Computed values

Q: What does r2SCAN, of the electrons alone, at long wavelengths give for Sc6WO12 (space group R-3)?
A: The birefringence δ is 0.051 and the optical refractive index is 2.194.

Task: estimate the r2SCAN result for BaPdIn6 (space group P4/mmm).
Answer: calculated bandgap energy 0.00 eV

Q: What does phonons alone in r2SCAN, at 300 K give for La2Pd4Cu3 (space group Cmce)?
A: The electron MFP at room temperature (r²SCAN, incl. SOC correction if any) is 6.4 nm and the electron-phonon resistivity ρe-ph at room temperature is 38.89 micro-ohm cm.

Q: What does r2SCAN give for rutile MgF2?
A: The max. principal κL (300 K, BTE, r2SCAN) is 29.82 W/(m·K).

Q: What does HSE06 give for CaMg2P2 (space group P-3m1)?
A: The calculated minimum direct band gap is 3.19 eV, the calculated density is 2.32 g/cc and the ΔE vs. competing phases is -108 meV per atom.

Q: What does r2SCAN give for Cs2ZrSe3 (space group Cmcm)?
A: The electronic contribution to the dielectric constant from r2SCAN is 4.47.

Q: What does r2SCAN give for an AuCu3-type YIn3(211) slab (space group Pm-3m)?
A: The workfunction is 3.80 eV.

Task: estimate the r2SCAN result for β-Nb2N.
Answer: electrical resistivity of a square nanowire 8 nm wide at room temperature (r2SCAN, with any SOC correction) 38.2 micro-ohm cm, electron transport relaxation time τtr at room temperature (Drude model, r2SCAN, incl. any SOC correction) 9.9 fs, ρph(77 K) from Ziman's formula (r2SCAN, with any SOC correction) 4.22 micro-ohm cm, ωp (r2SCAN + SOC correction, if any) 3.89 eV, phonon-limited TCR at room temperature (r2SCAN, including any SOC correction) 0.385 % per K and resistivity anisotropy ρ_max/ρ_min 1.34

Task: estimate the r2SCAN result for a Fe8Ni(210) slab (space group I4/mmm).
Answer: surface energy per unit area 2.63 J m⁻²

Task: estimate the r2SCAN result for Sc3As2Se (space group Immm).
Answer: r2SCAN resistivity of a square wire of width 8 nm at room temperature 29.9 micro-ohm cm

Task: estimate the HSE06 result for Mg3MoO6 (space group R-3).
Answer: calculated bandgap energy 3.84 eV

Task: estimate the r2SCAN result for La3Cu2 (space group R-3) (remark: the magnetic order is undecided).
Answer: total magnetic moment per atom 0.13 Bohr magnetons per atom